Simulation summary

LDA gives the (101) surface of IrZr3 in I-42m, No. 121 (film 12.5 angstroms in thickness) a DOS within ~0.2 eV of EF of 1.230 states/eV per atom. Stillinger-Weber (force field) predicts that CdHg4SeTe4 in Imm2, No. 44 (remark: without LO-TO splitting) has a highest optical phonon frequency at Γ of 201 cm⁻¹.